rev-vdW-DF2 gives the reaction Co(acac)2(g) + 2 SiH3N(CH3)2(g) → CoSi2(s) + 6/5 CH2CCCCH2(g) + 2 CH3NCH2(g) + 4 CO(g) + 43/5 H2(g) (acac: acetylacetonate) (remark: this method missed its lab check, putting depositions too far uphill) a reaction energy (electronic) of 11.78 eV, a Gibbs free energy of reaction at 200 °C and 1 bar partial pressure of each gas of 1.49 eV, a Gibbs free energy of reaction at 300 °C and 1 bar partial pressure of each gas of -0.27 eV and a Gibbs free energy of reaction at 400 °C and 1 bar partial pressure of each gas of -2.04 eV.
r²SCAN predicts that an O atom (neighbours Ga at 1.86 Å (which has 4 O), Ga at 1.87 Å (4 O), Ga at 1.92 Å (4 O); 3.98 Å from the defect) at an O vacancy holding one H (charge +1; as H on metal; the missing O was bonded to 2 Ga and 1 Zn; nearest metals Ga at 1.7 Å, Zn at 2.0 Å, Ga at 2.5 Å, Zn at 2.9 Å and Ga at 3.1 Å) in gallium zinc oxide (amorphous, 2 Ga per 1 Zn) (remark: such values missed their lab check; a learned potential made the glass; includes a lasting rearrangement of the glass) has an oxygen-17 quadrupolar coupling C_Q of 5.55 MHz and an EFG asymmetry parameter η of 0.36.
HSE06 on r2SCAN geometries predicts that an In atom (bonded to 6 O at 2.08 to 2.38 Å) in amorphous In2O3 (defect-free, quenched sample 6) (remark: such values missed their lab check, which had only other elements; a learned potential made the glass) has an indium-115 quadrupolar coupling C_Q of -262 MHz.
RPBE ΔSCF on r2SCAN+rVV10 geometries predicts that a surface Ta atom (bonded to 5 N, and to F of the adsorbate; 0.5 Å below the adsorbate-free surface's top heavy atom) beside adsorbed atomic F on distorted cubic TaN(100) without adsorbates (coverage 0.65 per nm²) (remark: its lab check passed, but had no case like this; the thin slab distorts; the surface is metastable, as it has a lower form; the slab is probably too thin, so it may be 0.4 eV off; its calibration, in a metal, may not carry over) has an E_B(Ta 4f7/2) (E_F = 0, calibrated to one experimental line) of 24.15 eV.
r2SCAN+rVV10 predicts that the reaction Si-O + HCl → Si-Cl + H-O of one molecule with one Si-O bond in a-Al2SiO5 (at one 1.61 Å bond picked as typical, with the attacked Si bonded to 4 O, and the leaving O to 2 Si at an angle of 144° to the bond, at the transition state) (remark: a learned potential made the glass; other bonds change too) has a Bader charge on Si at the site of attack of 3.12 e, a QTAIM charge of the leaving O atom of -1.49 e, a partial charge (Bader) on the molecule's Cl of -0.74 e and a Bader charge of the transferred hydrogen of 0.67 e.
r²SCAN predicts that zinc blende GaN with Ca on 25% of the cation sites and Ge on 25% of the cation sites (stress-free, one quasi-random Ga24Ca12Ge12N48 cell) (remark: not checked against measurements) has a lattice constant a of 4.670 angstrom.
DD-PBE0 on HSE06 geometries predicts that Ge on Si's site next to Zr on Si's site in α-quartz SiO2 (P3221) (charge -1, spin 1/2, about C1 symmetry) (remark: a lower, rearranged state exists) has a sum of Ge atomic spin populations of 0.55 electrons, a sum of O atomic spin populations of 0.43 electrons, a sum of Si atomic spin populations of 0.02 electrons and a sum of Zr atomic spin populations of 0.00 electrons.
r²SCAN predicts that Au2 In1 Lu2 (P4/mbm, #127) (remark: not checked against measurements; the phonons aren't converged; the lattice has imaginary phonons at 295 K in one or more functionals) has a ρ₀λ product along a (constant mean free path approximation) of 25.8 ×10⁻¹⁶ Ω m², a (ρ₀λ)_c, constant mean free path of 8.89 ×10⁻¹⁶ Ω m² and a direction-averaged ρ₀λ product (constant mean free path approximation) of 15.8 ×10⁻¹⁶ Ω m².
r2SCAN+rVV10 predicts that the reaction SiF4(g) → SiF3* + F* (dissociative adsorption) at the two atoms of one dimer (bare Si and bare Si) on otherwise H-saturated 3C-SiC(001)-2×1 slab (1.52 nm² cell) has a ZPE correction to the activation barrier, relative to the adsorbed state of 0.00 eV, a difference in zero-point energy between the transition state and the separated reactants of 0.02 eV, a ΔZPE_ads before reaction of 0.02 eV and a ZPE contribution to the overall reaction energy, from the separated reactants to the product of 0.05 eV.
r2SCAN+rVV10 predicts that Cl adsorbed on clean Au(111), coverage 13.7 nm⁻² (0.87 nm² cell) (remark: a rebuilt layer, which a real surface needn't reach; from a provisional projection) has a mean ICOHP per Cl-Au bond, added Cl with 1 Au neighbors of -3.14 eV and a mean BO(Cl–Au) by ICOBI, added Cl bonded to 1 Au of 0.56.
rev-vdW-DF2 gives the reaction Ti(CH3)2Cp2* → Ti(CH2)(CH3)Cp2* + H* on Si-terminated C54-TiSi2(111) precovered with 17.6 Ti per nm² (1.82 nm² cell) (remark: this method missed its lab check on clean surfaces' barriers; the program warned about an electronic state; it may split as it lands) a forward barrier E_a,fwd, referenced to the adsorbed reactant of 0.27 eV.
RPBE on r2SCAN geometries gives As_Hf at the (0001) I2 stacking fault in hafnium (P63/mmc, #194) (remark: not checked against measurements) an E_seg at the site nearest the fault plane, negative for binding of -0.431 eV.